{"compound": "α-cristobalite SiO2(101) surface with 4.9 single silanols/nm²", "system": "etch step (*O)GeF3 + H2O(g) → *OH + GeF3(OH)(g) (H2O breaking the last Ge-O back bond; once the site has reacted with 2 HF; Ge in place of the reacting Si atom; the site also has a dative bond to *OH), simulation box with 1.63 nm² in-plane area", "method": "r2SCAN+rVV10", "shift in the out-of-plane dipole per cell relative to the pre-step surface (positive toward vacuum, after reaction and loss of any volatile product) [e Å]": -0.06}